1. gas-phase reaction MoO2Cl2 + H2O → MoO2Cl(OH) + HCl: ωB97M(2)//PBE0-D3(BJ) (remark: not checked against measurements; the barrier from the reactants' complex may be much higher) one-step activation enthalpy at 298 K relative to the separated reactants 49.1 kJ/mol
2. amorphous Al2O3 with 7.2 OH per nm², reaction O-H* + MoCl5 → O-MoCl4* + HCl at a full inhibitor layer of acetylacetone (enol) (bound by Hacac + OH* → C5H7O2* + H2O; 3.6 per nm²), less one molecule per cell,, 1.11 nm² cell: rev-vdW-DF2//r2SCAN+rVV10 (remark: not checked against measurements; one patch of a glass that a learned potential made; the slab has a lower form; the top may be a constrained point on the way into the layer) transition-state level, with the zero of energy at the separated reactants -0.15 eV, inhibitor-induced shift in transition-state energy (inhibited minus uninhibited surface, each at its best site) 0.86 eV
3. monoclinic ZrO2, space group P21/c, with Si on 6.25% and Sn on 6.25% of cation sites, cell and ions relaxed to zero stress, single Zr28Si2Sn2O64 SQS cell: DFT-PBEsol (remark: not checked against measurements; a more distorted form of the stress-free monoclinic phase is lower) shortest edge length of the pseudo-cubic unit cell 5.102 Å, median of the three pseudocubic lattice parameters 5.127 Å, largest pseudocubic lattice parameter 5.355 Å
4. Zr2Be17 [R-3m], r2SCAN structure: DFT-r2SCAN ρ₀λ product along a (constant mean free path approximation) 18.5 ×10⁻¹⁶ Ω m², resistivity–mean free path product for transport along c, constant-λ approximation 17.7 ×10⁻¹⁶ Ω m², resistivity-mean free path product ρλ in the constant-λ approximation (from the orientationally averaged conductivity) 18.3 ×10⁻¹⁶ Ω m²
5. gas-phase reaction GaH2(NMe2) → GaH + HNMe2: PBE0-D3(BJ) imaginary frequency of the transition state (absolute value) 1374 cm^-1, transition-state Ga-H bond length (bond being broken) 1.631 Å, transition-state Ga-N bond length (bond being broken) 2.011 Å, RTS(N-H) for bond formation 1.548 Å
6. C [Fd-3m], Al on C's site: DD-RSH-CAM (remark: this method missed its lab check on levels) photoluminescence linewidth at 300 K for recombination of a conduction-band electron with the defect in charge state 0 0.41 eV
7. a-HfO2 on a-In3GaZn2O8, model's 12 In atoms bonded to six O in the amorphous In3GaZn2O8 in a stack: PBEsol on HSE06 geometries (remark: atoms' shifts narrowly missed their lab check; one small model of the interface) average initial-state In 3d core-level shift relative to the mean binding energy inside the amorphous In3GaZn2O8 -0.09 eV, min ΔEB(In 3d, initial state) relative to the amorphous In3GaZn2O8 interior mean -0.39 eV, In 3d ΔBE_max (initial state, vs. a-In3GaZn2O8 interior mean) 0.28 eV
8. Sn in place of one Rh atom 2.2 Å below the Rh(111) surface: rev-vdW-DF2 (remark: this method missed its lab check on pure metals) substitution energy E_sub (Sn from solid α-Sn, Rh to solid Rh) -0.65 eV, energy of segregation from the corresponding site 4.3 Å deep to this site (negative if favorable) -0.24 eV
9. gas-phase reaction Ga(SH)3⁻ → Ga(SH)2 + SH⁻: ωB97M-V//ωB97X-D3(BJ) (remark: not checked against measurements) dissociation energy at 0 K 2.22 eV
10. gas-phase ligand-exchange reaction ZrF4 + Al(C2H5)3 → Zr(C2H5)F3 + Al(C2H5)2F: PW6B95-D3(BJ)//ωB97X-D3(BJ) (remark: not checked against measurements) enthalpy of reaction at 298 K 12.7 kJ/mol
11. Σ7 (321) symmetric tilt boundary about [-111] in CsCl-type NiAl with phosphorus in place of aluminum, 1.09 solutes per nm² of boundary: r2SCAN + Landauer transport (remark: this method missed its lab check on pure metals' clean boundaries; may not be converged) solute-induced increase in specific grain boundary resistance 0.081 fΩ m², resistance-area product 0.820 fΩ m², mean electron reflection probability 46.1 %, Landauer conductance per unit area 0.5623 ×10¹⁵ S/m²
12. In-Ga-Zn oxide (amorphous, 5:1:6 metal atomic ratio), O atom (bonded to 3 Zn; 3.59 Å from the defect) at interstitial H (charge -1; as H on metal; nearest metals Zn at 1.7 Å, Zn at 1.8 Å, Zn at 2.7 Å, Zn at 3.1 Å and Zn at 3.2 Å): DFT-r2SCAN (remark: such values missed their lab check; a learned potential made the glass; usually not the lowest form at this charge) oxygen-17 quadrupolar coupling C_Q 4.26 MHz, asymmetry ηQ of the quadrupole coupling tensor 0.56
13. iridium [Fm-3m, #225], free-standing (100) slab, 0.77 nm thick,, thickness: 4 atomic layers, adsorbate: F (ordered, top side only), coverage: 6.7 atoms/nm²: DFT-r2SCAN (remark: not checked against measurements) adsorption energy per F atom relative to ½ F2 (negative = bound, no ZPE) -2.89 eV
14. magnesium monoxide [Fm-3m, #225], B at an interstitial site: r2SCAN with HSE06 band edges (remark: a lower state may be missing; the host's gap may be too narrow) (0/-1) level relative to the valence band maximum 5.31 eV, (0/-1) level's depth below the conduction band minimum 1.23 eV
15. aqueous ligand exchange reaction [GeF2(OH)4]²⁻ + HF → [GeF3(OH)3]²⁻ + H2O: ωB97M-V/SMD//B3LYP-D4 with no outer waters (remark: not checked against measurements, and ωB97M-V/SMD's mean absolute error on binding constants is 8.1 log units) log K at 25 °C 10.6, standard reaction Gibbs energy at 25 °C -60.4 kJ/mol
16. normal spinel magnesium aluminium oxide, Co dopant on a Mg site: DFT-HSE06 (remark: less sure for a partly filled d or f shell; the host's gap may be too narrow; this method missed its lab check) (+1/0) level relative to the valence band maximum 1.92 eV, (+1/0) level's depth below the conduction band minimum 5.26 eV, (0/-1) level relative to the valence band maximum 6.65 eV, (0/-1) level's depth below the conduction band minimum 0.53 eV
17. inward migration of atomic nitrogen at the (110) surface of tungsten, 5.3 N/nm² (3/cell), weakest-bound adatom, surface → subsurface (≤ 2.15 Å deep), most stable site of each, rest on the surface: BEEF-vdW + harmonic transition-state theory on rescaled rev-vdW-DF2 geometries and vibrations (remark: not checked against measurements) log₁₀ rate constant (s⁻¹) at 200 °C -17.5, log₁₀ rate constant (s⁻¹) at 300 °C -12.3, log₁₀ rate constant (s⁻¹) at 400 °C -8.6
18. interstitial O in amorphous InGaZnO4 of low density (4.75 g/cm³), charge -1, with O bonded to Ga at 1.94 Å, In at 2.25 Å, In at 2.26 Å, Zn at 2.47 Å: DFT-r2SCAN (remark: a learned potential made the glass) Bader charge q_Bader of that O -1.01 e
19. dissociative ionization of gas-phase IrBr(CO)2 by electron impact to give Ir(CO)2⁺ + Br + 2e⁻: B2GP-PLYP-D3(BJ)//ωB97X-D3(BJ) (remark: not checked against measurements; a ground state's spin is unsure) thermodynamic energy threshold E_thr at 0 K 12.02 eV
20. the gas-phase reaction Nb(N(CH3)2)5 → NbH(N(CH3)2)4 + CH3NCH2: PBE0-D3(BJ) (remark: the same calculation in ωB97M-V missed its lab check on main-group barriers; the saddle lies below the separated products) activation enthalpy ΔH‡ at 298 K, one step 156.3 kJ/mol, activation entropy at 298 K and 1 bar (one step) 4 J/(mol K)
21. a-Al2O3 on a-InGaZn4O7, O atom (bonded to 1 H at 0.96 Å, 2 Zn at 1.96 to 2.09 Å and 1 In at 2.22 Å; bonded to the added H; 2.9 Å into the amorphous InGaZn4O7 from the interface) at Si on Zn's site with added H (charge +3; 2.3 Å into the amorphous InGaZn4O7 from the interface) in a stack: r2SCAN ΔSCF on HSE06 geometries (remark: atoms' shifts narrowly missed their lab check; one small model of the interface; includes a wider rearrangement of the stack) O 1s core-electron binding energy shift (ΔCEBE), zeroed at the interior average of the amorphous InGaZn4O7 film without the defect 2.34 eV
22. gaseous OsOF4, name: tetrafluorooxoosmium: ωB97M-V//ωB97X-D3(BJ) Os 5d character of the orbital vacated on vertical ionization 64 %, F 2p character of the orbital vacated on vertical ionization 34 %, rms radius of the orbital vacated by ionization without geometry relaxation 1.4 Å
23. amorphous Ga-Zn oxide (Ga:Zn = 2:1), O atom (bonded to 2 Ga and 1 Zn; 3.13 Å from the defect) at an O vacancy (charge 0; the missing O was bonded to 3 Ga; nearest metals Ga at 1.4 Å, Ga at 1.6 Å, Ga at 2.3 Å, Zn at 3.2 Å and Ga at 3.3 Å): LAK on r2SCAN geometries (remark: such values missed their lab check; a learned potential made the glass) oxygen-17 quadrupolar coupling C_Q 4.43 MHz
24. the gas-phase dissociative ionization e⁻ + Si(nPr)F3 → SiF3 + nPr⁺ (rearranged) + 2 e⁻: CCSD(T)//ωB97X-D3(BJ) (remark: not checked against measurements) thermodynamic energy threshold E_thr at 0 K 11.51 eV